Computed values

Si-site vacancy close to the SiO2/Si0.25Ge0.75(001) interface with relaxed Si0.25Ge0.75, 1.0 Å into the Si0.25Ge0.75 from interface 1, at a site bonded to 1 Ge + 1 O + 2 Si / HSE (remark: one site in one model; one charge is only metastable; a nearby site is lower; a lower state of another sort isn't counted; includes a wider rearrangement of the stack; its rebonding leaves an atom further out short of a bond; this method missed its lab check) / (+1/0) charge transition level above the VBM of Si0.25Ge0.75 -0.37 eV / trap level (+1/0) below EC of Si0.25Ge0.75 1.20 eV / trap energy ET − EV for the +1/0 transition, with respect to the a-SiO2 valence band 3.99 eV / trap level (+1/0) below EC of a-SiO2 3.48 eV
diffusion of the pair of substitutional Ti and a vacancy on Rh sites along the Σ5 (310)[001] symmetric tilt grain boundary in CsCl-type RhAl / GGA-PBEsol (remark: not checked against measurements; not relaxed in its magnetic state) / segregation energy relative to the same defect in bulk RhAl (negative = favourable) -1.71 eV
ferroelectric Pca2_1 Hf0.5Zr0.5O2(001) film sandwiched between Ti-terminated TiN(111) electrodes under short-circuit conditions, 8 cation planes thick, ordered alloy, rock-salt TiN strained to fit the film, single domain, polarization counted from cubic fluorite, with Al in place of all the outermost cations and 1/2 O removed for each outermost cation at its top interface / spin-polarized r²SCAN+rVV10 on geometries relaxed without spin (remark: not checked against measurements; an interface reacted) / areal energy difference ΔE/A (polarised up minus polarised down) -0.50 J/m^2
reaction Sc(acac)3* → Sc(CH3C(O)CHC(CH2)O)(acac)2* + H* on Al/Sc-terminated Al3Sc(111) precovered with 6.9 H per nm², 2.03 nm² cell, acac: acetylacetonate / harmonic transition-state theory on r²SCAN+rVV10//rev-vdW-DF2 (remark: the same calculation in rev-vdW-DF2 missed its lab check on clean surfaces' barriers; the search may have missed a lower arrangement of the layer; any barrier to entering the layer is left out; may be too fast, as any rise to the separated fragments isn't counted) / log10 of the probability of reaction per impinging gas molecule at 300 °C, provided the layer does not block it 0.0
monoclinic ZrO2, C interstitial, total magnetic moment 1 μB for q = -3 and 0 μB for q = -4, metastable configuration at q = -3 / DD-r²SCAN (remark: one charge is never the lowest (negative U); the same atoms are lower as another defect; such values missed their lab check) / FWHM at 0 K of the luminescence from electron capture by a centre of charge -3 0.43 eV
monoclinic HfO2, pair made of S on the O site and Ti on the Hf site, lowest formation energy configuration for each q / DD-r²SCAN (remark: the supercell may bias an open shell's anisotropy; not checked against measurements) / dE_f/dε_∥ ((001) biaxial strain, tension positive, charge state -1, EF = E_VBM) -215 meV/% / slope of defect formation energy vs. tensile strain, uniaxial stress along [100], charge -1, Fermi level at the valence band edge -66 meV/%
amorphous In-Ga-O with In:Ga = 1:5, O atom (of a hydroxyl; neighbours Ga at 1.89 Å (which has 4 O), Ga at 2.00 Å (5 O); H at 0.967 Å; 0.97 Å from the defect) at interstitial H (charge +1; as a hydroxyl; nearest metals Ga at 2.5 Å, Ga at 2.5 Å, Ga at 2.7 Å, Ga at 2.8 Å and Ga at 3.1 Å), smeared by 1 eV, energy axis anchored to the peak position measured for ZnO / LAK with a full core hole on r²SCAN geometries (remark: not checked against measurements; a learned potential made the glass) / O K-edge absorption cross section at the 1st of 4 peaks 1.54 Mb / cross section at the 2nd of 4 maxima in the O K-edge NEXAFS 0.70 Mb / O K-edge XANES peak cross-section (peak 3 of 4) 0.56 Mb / σ_peak (O K-edge, peak 4 of 4) 0.52 Mb
OH-terminated α-cristobalite SiO2(101) with 4.9 single Si-OH groups per nm², band of the bend of OH bonded to Si (mixed with the Si-O stretch of OH bonded to Si; the lower in wavenumber of 2 such; one mode per cell) at the reacting site before the step O-HfCl3* + tBuOH → O-HfCl2(OtBu)* + HCl (earlier: HfCl4 binds at O-H and loses Cl as HCl), 1.6 nm² per periodic cell / GGA-PBEsol (remark: such values missed their lab check in r2SCAN+rVV10) / harmonic vibrational wavenumber ν̃ 870 cm^-1
a-In–Ga–Zn–O with cation ratio In:Ga:Zn = 3:2:1, O atom (bonded to 1 In and 2 Ga; 3.03 Å from the defect) at an O vacancy (charge +2; the missing O was bonded to 1 In and 2 Ga; nearest metals In at 1.9 Å, Ga at 2.2 Å, Ga at 2.7 Å, Ga at 3.4 Å and Ga at 3.5 Å) / r²SCAN (remark: such values missed their lab check; a learned potential made the glass; includes a lasting rearrangement of the glass) / C_Q (e²qQ/h) of ¹⁷O 3.99 MHz / EFG asymmetry parameter η 0.29
hydroxylated bixbyite In2O3(111) surface with 3.4 bridging OH groups per nm², Mg atom (in C5H5Mg; bonded to 5 C, and to 2 O of the surface) of the adsorbed product of the step O-H* + MgCp2 → O-Mg(C5H5)* + CpH, surface coverage 0.56 nm⁻² / r²SCAN+rVV10 (remark: the product may have lower forms) / shortest Mg–C bond 2.32 Å / longest Mg–C bond length 2.35 Å / min. Mg-O bond length (to surface) 1.94 Å / largest Mg(adsorbate)–O(surface) bond distance 1.95 Å / height z (z = 0 at the top heavy atom of the adsorbate-free surface) 1.4 Å
single Hf atom adsorbed on Rh(111) / transition-state theory on r²SCAN+rVV10 with PBEsol's prefactor (remark: this method missed its lab check on barriers; the slab's magnetism may be an artefact) / Γ_hop per path in the easiest direction at 25 °C 5.4e+06 s⁻¹ / Γ_hop per path in the easiest direction at 100 °C 6.9e+07 s⁻¹ / Γ_hop per path in the easiest direction at 250 °C 1.3e+09 s⁻¹ / Γ_hop per path in the easiest direction at 400 °C 6.4e+09 s⁻¹
amorphous In-Zn-O with In:Zn = 1:2, O atom (bonded to 2 In and 2 Zn; 2.42 Å from the defect) at an O vacancy holding one H (charge -1; as H on metal; the missing O was bonded to 4 Zn; nearest metals Zn at 1.7 Å, Zn at 1.7 Å, Zn at 1.9 Å, Zn at 2.3 Å and Zn at 3.2 Å) / r²SCAN (remark: such values missed their lab check; a learned potential made the glass; it may ionize in a larger cell; metals trap two of the electrons, and in HSE06 such forms are almost never as stable as charge +1) / C_Q (e²qQ/h) of ¹⁷O 2.47 MHz / EFG asymmetry parameter η 0.72